Computed values

[r2SCAN meta-GGA] K7CuSc8Cl16F16 in Fmm2, (201) face: surface energy = 0.39 J/m²
[DFT (PBE)] SrNb2CN2 in P-3m1, (01-12) surface: surface energy = 0.80 J/m²